DFT results

Q: What does DFT (r2SCAN) give for SrPbTi2SnO8 in Cm?
A: The hole conductivity effective mass (directional harmonic mean) is 0.984 m_0.

Task: estimate the DFT (PBEsol) result for Ga5P2AsSb2 in I-4m2 (remark: doubtful: the gap is so narrow that the bands may be inverted).
Answer: hole conductivity effective mass (directional harmonic mean) 0.071 m_0

Q: What does SCAN give for scandium(III) selenide (Sc2Se3) in P21/m?
A: The hole conductivity effective mass (directional harmonic mean) is 0.509 m_0.

Q: What does DFT (LDA) give for Ba2AuAs in R3m (remark: doubtful)?
A: The hole conductivity effective mass (directional harmonic mean) is 1.150 m_0.